{"compound": "(10-14) facet of NiCl2", "system": "ligand transfer Cl* + HBr → Br* + HCl, which hands Br to a top Ni atom (originally bonded to 5 Cl), surface area of 1.44 nm² per cell", "method": "r²SCAN+rVV10", "remark": "the saddle may be that of another motion", "qTS(Ni) of the reacting atom (Bader) [e]": 1.05, "qTS(Cl) of the reacting atom (Bader) [e]": -0.32, "qTS(H) of the reacting atom (Bader) [e]": 0.38, "qTS(Br) of the reacting atom (Bader) [e]": -0.55}